DFT results

| formula | system | method | remark | shortest C(adsorbate)-Mo(surface) bond length [Å] |
|---|---|---|---|---|
| W(CO)6 on O-precovered Mo(110) (half monolayer, threefold hollows, 2×1 periodicity) | associative (non-dissociative) adsorption at 0.89 nm⁻² | rev-vdW-DF2 | at best metastable, as a reacted form is lower in r2SCAN+rVV10 | 2.06 |